GeSb$_{2}$Se$_{4}$ (R3m), titanium on the antimony site (site 1 of 2), 25% Ti doping | rev-vdW-DF2 | lattice constant a 3.923 Å | lattice constant c 39.57 Å | mean distance from the doped site to its 6 nearest neighbours 2.673 Å | change in volume per atom -3.322 %
BaSnO$_{2}$ (P2$_{1}$/c) | DFT-PBE | volume 20.4 Å³/atom
CaCdF4 (R-3m), (11-20) surface, 5.7 Å film | PBE+D4 | theoretical smallest direct gap 3.760 eV
MnP-type NiSi (Pnma), Al substituting for Si, 1 in 16 | DFT (r2SCAN) | substitution energy -0.13 eV
WSiC$_{2}$ (P3m1), (11$\bar{2}$0) slab, film thickness 6.2 Å | DFT-PBEsol | surface energy 2.22 J/m2
Sr$_{3}$As$_{4}$ (Fdd2), (010) slab, film thickness 4.4 Å | WC | ionization energy 3.39 eV
tetragonal CsAuBr3 perovskite (I4/mmm), Te substituting for Br (5-fold site), 1 in 18 | DFT-PBE | net spin moment of the cell 1 μB | largest spin moment on one atom 0.318 μB
BaGa$_{3}$Sn$_{2}$ (P$\bar{3}$m1) | DFT-PBEsol | volume 24.9 Å³/atom
NiCo2SiGe (P-6m2), under +1.5% of biaxial strain in the (0001) plane (on the ordered crystal's own axes) | DFT-PBE | density of states within about 0.4 eV of the Fermi level 0.974 states/eV per atom
ordered In$_{0.5}$Ga$_{0.5}$S (P$\bar{3}$m1) | PBE+D3(BJ) | volume 23.9 Å³/atom
β-SbO$_{2}$, tellurium on the antimony site (4-fold site), 1-in-12 replacement | DFT-PBE (remark: doubtful: it includes the strain energy of another functional's geometry) | substitution energy 1.94 eV
ordered ZrGe$_{0.5}$Si$_{0.5}$O$_{4}$ (P$\bar{4}$m2), aluminum on the zirconium site, 1-in-4 replacement | DFT (r2SCAN) (remark: doubtful: it includes the strain energy of another functional's geometry) | substitution energy 3.95 eV
awaruite (Ni$_{3}$Fe), (111) slab, film thickness 8.1 Å | DFT (r2SCAN) (remark: doubtful: it includes the strain energy of another functional's geometry) | surface energy 2.26 J/m2
PtPdSi2 (Pmc21) | DFT-PBEsol | density of states within about 0.4 eV of the Fermi level 0.249 states/eV per atom | shear modulus (Hill average) 73.48 GPa | Young's modulus (Hill average) 194.5 GPa | Poisson's ratio (Hill average) 0.323
NbFeCoSi (F$\bar{4}$3m) | DFT-PBEsol | bulk modulus 238 GPa
SrNi$_{2}$As$_{2}$ (I4/mmm), (101) slab, film thickness 11.6 Å | DFT-PBE | mean distance to the nearest neighbour 2.492 Å | distance between the film's outermost nuclei 10.75 Å | shortest distance between two atoms 2.294 Å